[B3PW91] C18H22N2O4 [P-1]: computed bandgap energy = 5.71 eV
[DFT (PBEsol)] ZrAuSn [Pnma, no. 62]: computed bandgap energy = 0.00 eV
[HSE06 hybrid DFT] ScAu4As2 [P42/mnm]: computed bandgap energy = 0.00 eV
[HSE06 hybrid DFT] BaCuZn₃ [Pm-3m, no. 221]: computed bandgap energy = 0.00 eV